- Cl on an interfacial Si site (coincidence interface, Si-terminated CoSi$_2$(111) / Ta-terminated WC-type TaN(0001)), lowest-energy site, one solute atom per 0.86 nm², 7:12 surface unit cell match, twist angle 10.9°, TaN strain -2.2% and -2.2%: DFT-r2SCAN (remark: an idealized interface, with no sites tried inside the TaN) shortest Cl-Co distance from the solute 2.18 angstrom, shortest Cl-Ta distance from the solute 2.34 angstrom, shortest Cl-Si distance from the solute 2.67 angstrom, Bader partial charge of the Cl impurity atom -0.73 e, Voronoi volume of the Cl solute 14.2 Å³